## Ta4Mo3 [C2/m], +1% biaxial strain in the (001) plane
MACE-MPA-0 (machine-learned potential) results
E(ε) − E(0): 4.018 meV/atom
mean in-plane stress σ<sub>∥</sub> (positive = tensile): 3.699 GPa

## B3 BeSe, -2% biaxial strain in the (111) plane
GFN1-xTB (tight binding) results
E(ε) − E(0): 10.10 meV/atom
mean in-plane stress σ<sub>∥</sub> (positive = tensile): -4.941 GPa

## PuB12 [Fm-3m], +3% uniaxial strain along [001]
MACE-MPA-0 (machine-learned potential) results
E(ε) − E(0): 5.203 meV/atom
uniaxial stress (+ tensile, − compressive): 7.254 GPa

## 4H-ZnS [P63mc], -1% uniaxial strain along [0001]
SevenNet-l3i5 (machine-learned potential) results
E(ε) − E(0): 0.659 meV/atom
uniaxial stress (+ tensile, − compressive): -1.041 GPa